O-covered Mo(110) (0.50 ML, threefold sites, 2×1), C atom (bonded to 4 C) of intact adsorbed tBuCOOH, coverage 0.89 per nm² | r2SCAN on r2SCAN+rVV10 geometries | net Bader charge of the carbon atom in the ground state 0.12 e
Mo3Si (molybdenum silicide) (Pm-3n, #223), Ni atom occupying a Si lattice site | PBEsol + defect scattering theory (remark: not checked against measurements) | Δρ0/c in the dilute limit 11.6 μΩ cm per at.%
Y-substituted Al0.75Sc0.25N in the layered hexagonal phase, kept flat, with Y at 8.33% cation-site occupancy, clamped to the wurtzite phase's (0001) plane at 0% biaxial strain, one quasi-random Al32Sc12Y4N48 cell | r2SCAN+rVV10 | CN_eff(N) 3.4 | average first-shell bond length of N 1.908 angstrom
W-substituted β-Ga2O3 (C2/m, W on Ga sites, W/(W+Ga) = 4.17 at.%, 1.6×10²¹ cm⁻³), periodic array of neutral dopants, site beside 6 O, at the undoped r2SCAN lattice, site symmetry m, no spin-orbit coupling | DFT-r2SCAN (remark: not checked against measurements; dopant states pin the Fermi level, so the carrier count is an estimate) | band velocity relative to the undoped band's (corrected for the array's band folding, conduction band, at the level that 0.5 electrons per dopant would reach) 0.98 | spectral weight kept by the unfolded band (conduction band, at the level that 0.5 electrons per dopant would reach) 96 % | share of the band on W (conduction band, at the level that 0.5 electrons per dopant would reach) 1.4 % | share of the band on the replaced atom before doping (conduction band, at the level that 0.5 electrons per dopant would reach) 2.2 %
Sc-terminated ScSi(010) slab with Ru substituted at one Sc site 4.8 Å below the surface, axes c < a < b | r2SCAN+rVV10 on rescaled rev-vdW-DF2 geometries (remark: the same calculation in rev-vdW-DF2 missed its lab check on pure metals; run without spin, though it may be magnetic) | reaction energy ΔE for host + Ru(s) → Ru-substituted host + Sc(s) 1.95 eV
amorphous Si3N4 with 4.3×10¹⁴ cm⁻² NH2 and 4.3×10¹⁴ cm⁻² NH, reaction [CHO2]* + MoO2Cl2 → Cl* + [CHO2]MoO2Cl at a full inhibitor layer of HCOOH (bound by HCOOH + NH2* → CHO2* + NH3; 4.3 per nm²), less one molecule per cell,, 1.16 nm² cell, gas at 10 Pa | transition-state theory on r2SCAN+rVV10 (remark: not checked against measurements; an unconfirmed saddle; its edge-sharing tetrahedra may be unusually reactive; one patch of a glass that a learned potential made; the slab has a lower form; with estimated vibrations) | log10(A / s⁻¹) for the reaction from the adsorbed state at 400 °C 13.2 | log10 of the forward rate constant from the adsorbed state (s⁻¹) at 400 °C -0.3
V_O + 2 H near the a-Al2O3/a-InGaZnO4 interface, 6.6 Å into the amorphous InGaZnO4 from interface 2 | DFT-HSE06 (remark: one site in one model; one charge is only metastable; the glass itself may hold the carrier; the passivant doesn't stay bonded at the defect; a nearby site is lower; a lower state of another sort isn't counted; includes a wider rearrangement of the stack; an unsure charge correction; this method missed its lab check) | (+4/+3) charge transition level above the VBM of amorphous InGaZnO4 3.41 eV
reaction Ir(acac)(CO)2(g) + 6 Al(CH3)2Cl(g) → IrAl3(s) + AlH2(acac)(g) + 2 AlCl3(g) + 6 C2H2(g) + 2 CO(g) + 11 H2(g), acac: acetylacetonate | optB88-vdW//rev-vdW-DF2 (remark: this method missed its lab check, putting depositions too far uphill) | ΔE_elec of reaction 17.55 eV | ΔG_rxn (200 °C, each gas at 1 bar) 7.09 eV | ΔG_rxn (300 °C, each gas at 1 bar) 5.42 eV | ΔG_rxn (400 °C, each gas at 1 bar) 3.73 eV